Simulation summary

[band alignment in G0W0 (on r2SCAN's bands)] (0001)-oriented trigonal Ga2AlGe3As3O18 surface (#149): ionisation energy by G0W0 = 11.08 eV, electron affinity by G0W0 at the most stable face = 6.20 eV
[a fit to the RPA's screening (on r2SCAN's bands)] HgZn6O7 (C2): inverse range of the screening = 1.36 Å⁻¹